DFT results

[r2SCAN] CaOS₃Sr₃ (space group P4/mmm) (remark: doubtful: the cell and its end members may not have kept one structure): energy of mixing from Sr3CaO4 and Sr3CaS4 in the Pm-3m structure = 177.8 meV/atom